Relaxed structures from a DFT study of interstitial Na at the Cd core of the Frank partial of interstitial type in CdTe (F-43m)

They can include metastable forms and reference structures, such as a clean host or a free molecule. Learned potentials proposed many of the starting structures, and made any amorphous part.

The host after the guest has left (312 Cd and 312 Te atoms), relaxed in r2SCAN:
624
Lattice="24.1519 -24.6526 0.0031 23.9229 24.6526 -0.1369 0 0 18.5481" pbc="T T T"
Te 33.372 -8.503 -0.056
Te 28.141 -4.252 -0.06
Cd 30.849 -3.262 -0.055
Te 31.107 -0.465 -0.082
Te 25.341 3.318 -0.068
Te 33.598 3.421 -0.102
Cd 28.079 4.225 -0.077
Te 19.891 7.142 -0.069
Te 28.07 7.094 -0.085
Cd 22.617 8.016 -0.081
Cd 30.725 8.161 -0.081
Cd 38.583 9.342 -0.132
Te 22.698 10.87 -0.092
Te 30.776 11.03 -0.102
Te 14.659 11.64 -0.067
Cd 25.391 11.799 -0.1
Cd 17.434 12.201 -0.083
Cd 33.318 12.342 -0.094
Te 25.438 14.644 -0.111
Cd 28.095 15.644 -0.115
Te 28.095 18.482 -0.123
Cd 25.467 -22.219 0.01
Te 25.304 -19.397 -0.012
Cd 27.943 -18.427 -0.02
Te 20.028 -15.692 -0.011
Te 27.944 -15.611 -0.023
Cd 30.636 -14.762 -0.025
Te 14.712 -12.483 0.019
Te 30.646 -11.948 -0.036
Te 22.658 -11.815 -0.024
Cd 33.417 -11.349 -0.042
Cd 17.286 -11.233 -0.004
Cd 25.329 -10.837 -0.034
Te 9.53 -9.47 0.021
Te 17.385 -8.391 -0.005
Cd 12.078 -8.154 0.035
Te 25.366 -8.001 -0.041
Cd 19.965 -7.151 -0.024
Cd 28.073 -7.092 -0.05
Cd 6.784 -5.094 0.025
Te 19.991 -4.293 -0.027
Cd 22.671 -3.299 -0.041
Te 6.727 -2.275 0.011
Cd 4.066 -1.385 0.006
Te 22.638 -0.442 -0.049
Cd 36.566 -0.191 -0.01
Cd 17.082 0.317 -0.037
Cd 25.365 0.46 -0.047
Te 17.043 3.329 0.012
Cd 19.774 4.257 -0.045
Te 11.879 8.557 0.02
Cd 14.719 8.773 -0.041
Te 12.248 -5.328 0.057
Cd 37.348 2.374 0.093
Cd 11.847 5.8 0.297
Te 8.101 1.56 2.013
Cd 40.399 -1.292 2.149
Cd 13.695 -1.024 2.097
Cd 29.564 0.379 2.099
Te 40.219 1.494 2.127
Cd 32.154 4.343 2.138
Te 37.409 4.621 2.12
Te 37.441 -9.052 2.236
Te 40.235 -5.786 2.183
Cd 42.978 -5.108 2.188
Te 16.03 -4.675 2.242
Te 32.13 -4.523 2.22
Cd 26.771 -3.3 2.249
Te 43.031 -2.294 2.157
Cd 8.083 -1.237 2.236
Cd 5.402 2.401 2.188
Cd 45.453 2.382 2.163
Te 29.479 3.284 2.23
Te 12.884 4.11 2.236
Cd 40.012 5.807 2.188
Te 23.985 7.083 2.239
Te 32.115 7.249 2.235
Cd 26.692 8.02 2.229
Cd 18.618 8.225 2.248
Te 26.748 10.874 2.219
Te 18.665 11.084 2.234
Te 34.717 11.537 2.223
Cd 21.394 11.876 2.225
Cd 29.404 11.919 2.219
Cd 13.361 12.741 2.246
Te 21.427 14.715 2.207
Te 29.473 14.771 2.203
Cd 24.117 15.614 2.204
Cd 16.091 16.047 2.211
Cd 32.06 15.977 2.203
Te 24.116 18.448 2.186
Cd 26.768 19.428 2.19
Cd 24.111 23.236 2.172
Te 24.178 -23.246 2.285
Te 21.39 -19.448 2.314
Cd 24.016 -18.422 2.306
Te 16.047 -16.034 2.336
Te 31.944 -15.746 2.283
Te 23.972 -15.597 2.301
Cd 18.648 -14.877 2.319
Cd 26.631 -14.635 2.29
Te 34.706 -12.353 2.303
Te 18.682 -12.049 2.313
Te 26.644 -11.808 2.288
Cd 21.297 -10.911 2.298
Cd 29.347 -10.942 2.281
Te 21.34 -8.067 2.292
Te 29.367 -8.113 2.272
Cd 15.969 -7.532 2.287
Cd 32.116 -7.371 2.254
Cd 24.013 -7.068 2.281
Te 8.245 -5.847 2.318
Te 24.059 -4.221 2.271
Cd 34.927 -3.929 2.271
Cd 18.588 -3.391 2.295
Te 2.83 -2.388 2.329
Te 35.041 -1.082 2.346
Te 18.529 -0.506 2.29
Te 26.797 -0.449 2.252
Cd 21.234 0.477 2.267
Te 21.192 3.339 2.271
Cd 23.937 4.227 2.251
Cd 15.673 4.589 2.255
Te 5.071 5.212 2.278
Cd 7.718 6.101 2.281
Te 15.865 7.507 2.262
Cd 34.589 8.687 2.252
Cd 13.313 -11.744 2.356
Te 13.452 -8.906 2.373
Cd 10.824 -4.593 2.372
Cd 10.56 9.478 2.371
Te 10.897 -1.755 2.461
Cd 37.671 2.126 3.642
Cd 33.579 0.34 4.419
Cd 41.59 2.298 4.422
Cd 11.803 5.473 4.445
Cd 25.521 -22.235 4.538
Cd 38.93 -4.841 4.516
Cd 30.892 -3.441 4.546
Te 39.122 -2.051 4.546
Cd 44.35 -1.414 4.475
Te 30.878 -0.551 4.54
Cd 36.898 -0.303 4.455
Te 4.019 1.449 4.48
Te 44.242 1.399 4.503
Cd 8.991 2.366 4.543
Te 33.524 3.313 4.504
Cd 28.081 4.225 4.53
Cd 35.837 4.977 4.525
Te 41.378 5.098 4.534
Te 28.068 7.092 4.548
Te 36.014 7.845 4.546
Cd 38.518 9.273 4.523
Te 22.701 10.871 4.541
Te 30.776 11.015 4.538
Cd 25.393 11.806 4.535
Cd 17.399 12.171 4.547
Cd 33.309 12.349 4.53
Te 25.446 14.651 4.518
Te 17.387 15.005 4.526
Cd 20.127 15.72 4.52
Cd 28.104 15.657 4.52
Te 20.13 18.544 4.496
Te 28.123 18.497 4.496
Cd 22.815 19.426 4.504
Te 22.836 22.258 4.486
Te 25.317 -19.41 4.609
Cd 20.078 -18.516 4.633
Cd 27.955 -18.437 4.599
Te 20.026 -15.704 4.64
Te 27.939 -15.619 4.601
Cd 30.626 -14.763 4.584
Cd 22.657 -14.646 4.624
Te 30.645 -11.947 4.599
Te 22.655 -11.815 4.62
Cd 33.407 -11.314 4.619
Cd 17.273 -11.229 4.624
Cd 25.327 -10.84 4.61
Te 33.374 -8.476 4.582
Te 17.365 -8.382 4.605
Te 25.366 -8.002 4.603
Cd 36.162 -7.98 4.576
Cd 19.958 -7.169 4.61
Cd 28.072 -7.095 4.592
Cd 6.814 -5.065 4.613
Te 36.12 -5.118 4.59
Te 20.001 -4.309 4.594
Te 28.135 -4.25 4.578
Cd 14.715 -3.928 4.634
Cd 22.676 -3.299 4.585
Te 6.846 -2.235 4.575
Cd 4.161 -1.37 4.608
Te 22.662 -0.442 4.574
Cd 17.131 0.414 4.617
Cd 25.389 0.465 4.559
Te 25.348 3.32 4.569
Te 16.996 3.368 4.574
Cd 19.754 4.257 4.579
Te 8.994 5.17 4.605
Te 19.888 7.141 4.569
Cd 22.615 8.016 4.557
Cd 30.726 8.143 4.551
Te 11.862 8.316 4.623
Cd 14.67 8.735 4.563
Te 14.623 11.598 4.562
Te 14.721 -12.539 4.657
Te 9.523 -9.466 4.665
Cd 12.052 -8.108 4.69
Te 14.607 -1.07 4.686
Te 12.16 -5.274 4.76
Te 11.733 1.765 4.943
Cd 11.573 -1.094 5.089
Te 40.26 -5.815 6.839
Cd 43.003 -5.152 6.835
Te 43.131 -2.34 6.835
Te 7.688 1.403 6.804
Te 40.28 1.426 6.806
Cd 45.598 2.396 6.758
Cd 32.16 4.281 6.849
Cd 34.577 8.68 6.829
Te 34.712 11.525 6.834
Te 21.427 14.707 6.833
Te 29.462 14.764 6.842
Cd 24.118 15.608 6.833
Cd 32.043 15.981 6.841
Te 24.136 18.442 6.809
Cd 26.789 19.431 6.81
Cd 24.161 23.246 6.77
Te 24.311 -23.233 6.887
Te 21.414 -19.445 6.938
Te 29.219 -19.399 6.93
Cd 24.035 -18.418 6.926
Te 31.924 -15.712 6.914
Te 23.993 -15.593 6.935
Cd 26.655 -14.63 6.927
Te 34.711 -12.403 6.913
Te 18.663 -12.058 6.946
Te 26.662 -11.8 6.925
Cd 21.279 -10.92 6.937
Cd 29.363 -10.922 6.917
Te 37.461 -9.093 6.875
Te 21.329 -8.072 6.931
Te 29.405 -8.085 6.908
Cd 32.161 -7.336 6.904
Cd 24.001 -7.069 6.917
Te 16.117 -4.746 6.933
Te 32.206 -4.467 6.883
Te 24.049 -4.22 6.91
Cd 34.982 -3.745 6.863
Cd 18.635 -3.377 6.913
Cd 26.763 -3.31 6.891
Te 2.881 -2.383 6.912
Cd 40.527 -1.347 6.871
Te 35.103 -0.806 6.887
Te 18.576 -0.498 6.911
Te 26.777 -0.455 6.892
Cd 29.509 0.432 6.857
Cd 21.27 0.483 6.892
Cd 5.079 2.445 6.883
Te 21.185 3.345 6.898
Te 29.466 3.301 6.872
Cd 23.928 4.231 6.881
Te 37.402 4.404 6.876
Cd 39.92 5.755 6.864
Cd 7.729 6.15 6.912
Te 23.986 7.086 6.876
Te 32.123 7.189 6.853
Te 15.837 7.491 6.898
Cd 26.691 8.021 6.862
Cd 18.609 8.217 6.884
Cd 10.558 9.408 6.913
Te 26.745 10.874 6.855
Te 18.656 11.074 6.864
Cd 21.387 11.867 6.854
Cd 29.404 11.911 6.855
Cd 13.362 12.705 6.888
Cd 16.111 16.022 6.856
Te 16.017 -16.078 6.983
Cd 18.611 -14.894 6.951
Cd 13.315 -11.769 6.971
Te 13.463 -8.933 6.982
Cd 15.997 -7.597 6.951
Te 8.18 -5.842 6.964
Cd 8.09 -1.408 6.963
Cd 15.933 4.542 6.964
Cd 10.711 -4.518 7.092
Te 13.003 4.725 7.101
Te 10.766 -1.748 7.604
Te 12.032 2.144 7.65
Cd 37.864 1.975 8.3
Te 14.559 -0.907 8.82
Cd 9.231 2.524 8.811
Cd 41.759 2.278 9.009
Te 36.128 -5.125 9.129
Cd 44.477 -1.418 9.119
Cd 33.559 0.422 9.095
Te 44.396 1.391 9.094
Te 41.419 5.069 9.141
Te 20.173 18.526 9.137
Te 28.086 18.485 9.145
Cd 22.853 19.418 9.135
Te 22.946 22.246 9.112
Te 27.945 -15.613 9.25
Cd 30.636 -14.761 9.249
Te 30.648 -11.945 9.238
Cd 33.419 -11.353 9.233
Cd 25.328 -10.839 9.24
Te 33.379 -8.502 9.219
Te 25.368 -8 9.233
Cd 36.162 -7.998 9.181
Cd 28.074 -7.099 9.223
Cd 38.945 -4.88 9.173
Te 19.995 -4.295 9.249
Te 28.137 -4.249 9.214
Cd 14.689 -3.75 9.161
Cd 30.888 -3.449 9.203
Cd 22.674 -3.298 9.233
Te 39.074 -2.076 9.164
Te 30.89 -0.547 9.194
Te 22.654 -0.44 9.223
Cd 17.08 0.315 9.236
Cd 25.381 0.464 9.216
Te 3.949 1.431 9.238
Te 25.337 3.319 9.204
Te 33.587 3.358 9.185
Cd 28.06 4.237 9.186
Cd 19.772 4.258 9.228
Cd 35.896 5.138 9.153
Te 9.072 5.263 9.222
Te 19.885 7.142 9.204
Te 28.068 7.097 9.183
Cd 22.609 8.019 9.19
Te 35.972 7.971 9.177
Cd 30.743 8.115 9.173
Cd 14.717 8.761 9.232
Cd 38.516 9.302 9.165
Te 22.689 10.873 9.179
Te 30.782 10.992 9.164
Te 14.662 11.626 9.205
Cd 25.382 11.8 9.17
Cd 17.438 12.181 9.192
Cd 33.317 12.326 9.154
Te 25.428 14.645 9.158
Te 17.416 15.009 9.173
Cd 28.084 15.649 9.154
Cd 20.16 15.707 9.162
Cd 25.469 -22.226 9.256
Te 25.3 -19.402 9.254
Cd 20.103 -18.509 9.257
Cd 27.938 -18.431 9.25
Te 20.025 -15.7 9.263
Cd 22.659 -14.649 9.251
Te 14.709 -12.514 9.303
Te 22.658 -11.818 9.25
Cd 17.277 -11.247 9.275
Te 9.528 -9.484 9.284
Te 17.385 -8.403 9.272
Cd 12.072 -8.158 9.304
Cd 19.963 -7.155 9.252
Te 12.245 -5.331 9.329
Cd 6.776 -5.092 9.294
Te 6.722 -2.274 9.281
Cd 4.057 -1.388 9.273
Te 17.042 3.328 9.286
Te 11.876 8.554 9.295
Cd 36.87 -0.305 9.472
Cd 11.842 5.798 9.572
Te 8.089 1.559 11.288
Cd 34.968 -3.948 11.448
Te 43.206 -2.366 11.439
Cd 40.607 -1.384 11.415
Cd 13.688 -1.019 11.367
Te 34.891 -1.026 11.419
Te 40.58 1.411 11.421
Cd 45.54 2.41 11.447
Te 37.462 -9.076 11.502
Te 29.378 -8.1 11.547
Cd 32.133 -7.384 11.54
Te 40.287 -5.826 11.481
Cd 43.037 -5.173 11.467
Te 16.03 -4.674 11.514
Te 32.164 -4.518 11.527
Te 24.065 -4.22 11.545
Cd 26.778 -3.307 11.542
Cd 8.073 -1.239 11.51
Te 26.799 -0.45 11.529
Cd 21.238 0.477 11.537
Cd 29.529 0.46 11.529
Cd 37.771 1.768 11.502
Cd 5.387 2.397 11.463
Te 21.192 3.34 11.544
Te 29.458 3.318 11.517
Te 12.882 4.107 11.508
Cd 23.933 4.232 11.529
Cd 32.149 4.283 11.509
Cd 15.671 4.587 11.53
Te 37.395 4.567 11.507
Cd 39.999 5.748 11.471
Te 23.979 7.087 11.51
Te 32.12 7.194 11.499
Te 15.864 7.503 11.54
Cd 26.684 8.021 11.5
Cd 18.616 8.221 11.526
Cd 34.562 8.703 11.505
Te 26.744 10.875 11.487
Te 18.664 11.079 11.517
Te 34.704 11.549 11.485
Cd 21.393 11.869 11.505
Cd 29.402 11.916 11.47
Cd 13.365 12.718 11.519
Te 21.428 14.708 11.493
Te 29.468 14.769 11.467
Cd 24.119 15.605 11.483
Cd 16.116 16.01 11.495
Cd 32.055 15.977 11.461
Te 24.122 18.438 11.471
Cd 26.772 19.425 11.469
Cd 24.136 23.229 11.472
Te 24.242 -23.253 11.566
Te 21.401 -19.434 11.588
Cd 24.029 -18.418 11.579
Te 16.037 -16.082 11.605
Te 31.942 -15.749 11.557
Te 23.982 -15.594 11.572
Cd 18.628 -14.898 11.589
Cd 26.639 -14.629 11.563
Te 34.706 -12.354 11.579
Te 18.68 -12.066 11.587
Te 26.65 -11.801 11.561
Cd 13.306 -11.739 11.621
Cd 21.293 -10.918 11.571
Cd 29.353 -10.932 11.556
Te 13.448 -8.902 11.643
Te 21.341 -8.071 11.565
Cd 15.967 -7.531 11.558
Cd 24.014 -7.069 11.556
Te 8.24 -5.846 11.584
Cd 10.818 -4.59 11.64
Cd 18.587 -3.39 11.567
Te 2.854 -2.393 11.614
Te 18.532 -0.505 11.561
Te 5.065 5.209 11.55
Cd 7.712 6.097 11.555
Cd 10.557 9.476 11.646
Te 10.891 -1.752 11.731
Cd 36.83 -0.323 13.49
Te 39.096 -2.048 13.681
Cd 11.801 5.47 13.718
Cd 25.53 -22.236 13.846
Cd 36.166 -7.998 13.822
Te 36.132 -5.133 13.782
Cd 38.943 -4.845 13.78
Cd 44.388 -1.426 13.809
Te 22.659 -0.442 13.845
Cd 25.385 0.469 13.846
Te 4.027 1.446 13.77
Te 44.368 1.385 13.783
Cd 8.982 2.364 13.818
Te 25.343 3.322 13.844
Te 16.997 3.369 13.848
Te 41.412 5.058 13.798
Te 19.889 7.142 13.846
Te 28.059 7.095 13.818
Te 35.982 7.944 13.822
Cd 22.617 8.016 13.837
Cd 30.712 8.153 13.792
Cd 14.669 8.734 13.841
Cd 38.52 9.295 13.777
Te 22.703 10.871 13.821
Te 30.77 11.024 13.792
Te 14.623 11.597 13.844
Cd 25.396 11.804 13.811
Cd 17.399 12.167 13.832
Cd 33.296 12.37 13.787
Te 25.448 14.65 13.799
Te 17.389 15.001 13.828
Cd 20.133 15.706 13.812
Cd 28.107 15.654 13.791
Te 20.145 18.528 13.809
Te 28.126 18.494 13.776
Cd 22.83 19.413 13.793
Te 22.869 22.243 13.788
Te 25.32 -19.411 13.887
Cd 20.093 -18.514 13.916
Cd 27.957 -18.438 13.875
Te 20.032 -15.705 13.906
Te 27.941 -15.618 13.876
Cd 30.627 -14.762 13.858
Cd 22.663 -14.645 13.894
Te 14.723 -12.523 13.923
Te 30.645 -11.946 13.872
Te 22.658 -11.814 13.892
Cd 33.407 -11.314 13.897
Cd 17.279 -11.224 13.894
Cd 25.329 -10.837 13.883
Te 9.516 -9.448 13.929
Te 33.376 -8.475 13.871
Te 17.367 -8.378 13.875
Te 25.37 -7.998 13.877
Cd 19.96 -7.168 13.882
Cd 28.075 -7.09 13.872
Cd 6.818 -5.069 13.888
Te 20.002 -4.307 13.865
Te 28.143 -4.242 13.864
Cd 14.713 -3.922 13.904
Cd 30.905 -3.445 13.871
Cd 22.677 -3.298 13.86
Te 6.851 -2.238 13.856
Cd 4.167 -1.373 13.902
Te 30.838 -0.543 13.888
Cd 17.13 0.415 13.887
Cd 41.728 2.257 13.85
Te 33.533 3.396 13.881
Cd 28.073 4.231 13.869
Cd 19.755 4.258 13.855
Cd 35.87 5.102 13.858
Te 8.991 5.169 13.878
Te 11.861 8.314 13.896
Cd 12.048 -8.098 13.957
Te 12.156 -5.265 14.029
Te 14.605 -1.064 13.954
Te 11.726 1.766 14.215
Cd 11.569 -1.093 14.359
Cd 33.397 0.525 14.361
Cd 37.839 2.035 14.569
Te 35.287 -0.918 15.89
Te 40.225 -5.776 16.135
Cd 42.976 -5.128 16.112
Cd 34.967 -3.815 16.055
Te 43.02 -2.313 16.096
Cd 40.371 -1.363 16.1
Te 7.689 1.403 16.087
Te 40.242 1.43 16.066
Cd 45.597 2.395 16.1
Cd 39.925 5.753 16.083
Te 32.089 7.283 16.123
Cd 26.697 8.022 16.146
Cd 34.536 8.758 16.104
Te 26.75 10.875 16.13
Te 18.659 11.076 16.148
Te 34.695 11.589 16.108
Cd 21.391 11.868 16.138
Cd 29.407 11.915 16.121
Te 21.431 14.708 16.129
Te 29.467 14.767 16.114
Cd 24.123 15.607 16.117
Cd 32.048 15.983 16.119
Cd 16.09 16.055 16.135
Te 24.14 18.442 16.107
Cd 26.795 19.428 16.093
Cd 24.16 23.246 16.082
Te 24.312 -23.233 16.195
Te 21.425 -19.445 16.222
Te 29.221 -19.396 16.207
Cd 24.044 -18.415 16.205
Te 16.03 -16.076 16.226
Te 31.926 -15.71 16.188
Te 23.994 -15.591 16.209
Cd 18.624 -14.89 16.217
Cd 26.656 -14.629 16.2
Te 34.712 -12.402 16.188
Te 18.665 -12.055 16.216
Te 26.662 -11.8 16.198
Cd 13.315 -11.748 16.233
Cd 21.282 -10.919 16.21
Cd 29.363 -10.922 16.192
Te 37.445 -9.072 16.152
Te 21.329 -8.072 16.204
Te 29.402 -8.088 16.184
Cd 15.998 -7.588 16.22
Cd 32.151 -7.318 16.191
Cd 24.001 -7.07 16.193
Te 8.185 -5.84 16.241
Te 16.115 -4.739 16.203
Te 32.187 -4.457 16.198
Te 24.044 -4.223 16.183
Cd 18.634 -3.374 16.184
Cd 26.758 -3.306 16.188
Te 2.879 -2.386 16.203
Cd 8.096 -1.408 16.242
Te 18.573 -0.497 16.182
Te 26.753 -0.454 16.176
Cd 21.267 0.483 16.166
Cd 5.083 2.448 16.172
Te 21.185 3.345 16.172
Te 29.473 3.284 16.162
Cd 23.929 4.228 16.166
Cd 32.132 4.389 16.242
Te 37.398 4.407 16.179
Cd 15.934 4.545 16.238
Cd 7.732 6.152 16.186
Te 23.991 7.084 16.151
Te 15.839 7.494 16.176
Cd 18.611 8.219 16.163
Cd 10.56 9.41 16.187
Cd 13.36 12.725 16.165
Te 13.461 -8.915 16.251
Cd 29.5 0.372 16.332
Cd 10.715 -4.516 16.368
Te 13.004 4.725 16.373
Te 10.773 -1.745 16.879
Te 12.036 2.143 16.921
Te 14.561 -0.905 18.097
Cd 9.241 2.527 18.084
Te 36.065 -5.089 18.427
Cd 38.874 -4.772 18.444
Cd 14.692 -3.748 18.436
Te 38.889 -1.966 18.412
Cd 44.368 -1.413 18.395
Te 44.249 1.403 18.363
Cd 41.605 2.337 18.394
Te 41.409 5.127 18.395
Cd 35.607 5.31 18.409
Te 36.003 8.062 18.42
Te 17.402 15.032 18.446
Cd 20.144 15.738 18.44
Te 20.141 18.56 18.424
Cd 22.828 19.436 18.411
Te 22.856 22.268 18.387
Cd 20.115 -18.5 18.533
Cd 22.662 -14.645 18.525
Cd 36.148 -7.95 18.46
Te 3.947 1.435 18.525
Te 9.076 5.266 18.496
